## CsKHgCl4 (space group P21/m)
r2SCAN+rVV10 results
electron mass parallel to the b-axis: 0.61 m_0
m_e* (10° from c*): 0.76 m_0
effective mass m_n* for electrons 10° away from the a axis: 0.85 m_0

## TmPm3S6 (space group R-3, rhombohedral)
r2SCAN+rVV10 results
mean atomic volume: 26.8 Å3/atom